SnCrCuS4 (space group Imma, No. 74) was studied in r2SCAN, where its average volume per atom equals 18.9 Å3/atom.

Within r2SCAN, Ca3GeN3 (space group R-3, No. 148) is found to have a κL along a at 300 K (BTE, r2SCAN) of 7.13 W/m-K, a κph(300 K) parallel to b from the Peierls–Boltzmann equation at the r²SCAN level of 7.13 W/m-K, a lattice thermal conductivity along [001] at 300 K obtained by solving the BTE with r2SCAN force constants of 6.43 W/m-K, a Λ50 at 300 K (phonon BTE, r2SCAN) of 49.8 nm, a Tr(κL)/3 of the isotopically pure material at 300 K (BTE, r2SCAN functional) of 6.98 W/m-K and a four-phonon contribution to the total scattering rate of heat-carrying phonons at 300 K (BTE, r2SCAN) of 4.1 %.

Within r2SCAN+rVV10, the Pb2Ag3Cl7(110) surface (space group Cmc21, No. 36) (remark: perhaps lowered by a distortion) is found to have a surface energy σ of 0.34 J/m2.

Within DD-r2SCANH, AlScCO (space group P63mc, No. 186) is found to have an Eg^dir − Eg (DD-r2SCANH) of 1.27 eV.